DFT results

LaPd6Te2 (100) surface (I4mm), thickness t = 6.2 Å
functional: r²SCAN
⟨dNN⟩: 2.703 Å
separation of the film's two opposite outermost atomic planes: 4.936 Å
closest atom–atom distance: 2.556 Å

FeGe2, (100) film, about 9 Å thick
functional: HISS
calculated bandgap energy: 0.0 eV